Simulation summary

Crystal, Space group, Theory, Remark, Result, measured
In2AlPSb2, P3m1, PET-MAD-S 1.6 (machine-learned potential), -, "elastic stiffness coefficient c44 22.19 GPa; VRH Poisson's ratio 0.303; empirical-model Hv 3.521 GPa; speed of sound (longitudinal, polycrystalline) 4.092 km/s; v_t (polycrystal) 2.174 km/s; elastic-constant Debye temperature T_D 233.3 K", -
Ti5TaAl2C4, P3m1, SevenNet-0 (machine-learned potential), -, elastic stiffness coefficient c44 65.48 GPa; VRH Poisson's ratio 0.297, -
GaVC2, R3m, MACE-MPA-0 (machine-learned potential), -, "elastic stiffness coefficient c44 47.91 GPa; VRH Poisson's ratio 0.336; speed of sound (longitudinal, polycrystalline) 6.981 km/s; v_t (polycrystal) 3.467 km/s; elastic-constant Debye temperature T_D 505.3 K", -
In4GaAs2Sb3, R3m, DFT (PBE), doubtful, "elastic stiffness coefficient c44 19.10 GPa; VRH Poisson's ratio 0.296; empirical-model Hv 2.927 GPa; speed of sound (longitudinal, polycrystalline) 3.544 km/s; v_t (polycrystal) 1.909 km/s; elastic-constant Debye temperature T_D 198.6 K", -
InAl4P2As3, R3m, PET-MAD-S 1.6 (machine-learned potential), -, elastic stiffness coefficient c44 33.86 GPa, -
Hf2TiCN2, P3m1, PET-OMat-S (machine-learned potential), -, elastic stiffness coefficient c44 168.2 GPa; VRH Poisson's ratio 0.237, -
Mg2CdPr, Fm-3m, DFT (PBE), -, "elastic stiffness coefficient c44 21.92 GPa; largest on-site spin moment 2.138 μ_B; mixing energy relative to Mg3Pr and Cd3Pr in the Fm-3m structure -24.88 meV/atom; VRH Poisson's ratio 0.290; speed of sound (longitudinal, polycrystalline) 3.445 km/s; v_t (polycrystal) 1.873 km/s", -
LiNbO3-type lithium tantalate, -, PET-MAD-S 1.6 (machine-learned potential), -, "elastic stiffness coefficient c44 91.50 GPa; VRH Poisson's ratio 0.216; speed of sound (longitudinal, polycrystalline) 5.729 km/s; v_t (polycrystal) 3.449 km/s; elastic-constant Debye temperature T_D 519.1 K", "C44 = 94 GPa (single crystal, 298 K), Poisson's ratio = 0.207 (trigonal, 298 K, Hill average of single-crystal elastic constants), longitudinal speed of sound = 6.2 km/s (single crystal), transverse speed of sound = 3.514 km/s (trigonal, 298 K, Hill average of single-crystal elastic constants), Debye temperature = 527.6 K (trigonal, 298 K, from elastic constants, Hill average of measured adiabatic single-crystal elastic constants)"
MnCoFe5Ni, P4/mmm, MEAM (force field), -, elastic stiffness coefficient c44 118.0 GPa; maximum zone-centre phonon frequency ω_max of the modelled cell 285.7 cm⁻¹, -
Si3C2Ge, I-4m2, MACE-MPA-0 (machine-learned potential), -, elastic stiffness coefficient c44 69.60 GPa, -
chalcopyrite-type zinc silicon phosphide, -, DFT-LDA, -, elastic stiffness coefficient c44 75.62 GPa, -
GaAlIn2O6, R3, SevenNet-l3i5 (machine-learned potential), -, "elastic stiffness coefficient c44 68.17 GPa; maximum zone-centre phonon frequency ω_max of the modelled cell 635.6 cm⁻¹; mixing energy relative to GaAl3O6 and GaIn3O6 in the R3 structure 30.14 meV/atom; VRH Poisson's ratio 0.293; speed of sound (longitudinal, polycrystalline) 6.465 km/s; v_t (polycrystal) 3.497 km/s", -